Calculated properties

## low-density amorphous InGaZnO$_{4}$ (5.53 g/cm³), Zn atom (bonded to 4 O; 2.54 Å from the defect) at interstitial H (charge +1; as a hydroxyl; nearest metals Zn at 2.5 Å, Ga at 2.5 Å, Zn at 2.5 Å, Ga at 2.7 Å and Zn at 3.0 Å)
r2SCAN results
remark: such values missed their lab check; a learned potential made the glass
C_Q(⁶⁷Zn): 23.8 MHz
quadrupole asymmetry parameter η: 0.53